Computed values

Sc2CO (P-6m2) was studied in LDA, where its density of states within about 0.2 eV of the Fermi energy equals 0.092 states/eV per atom.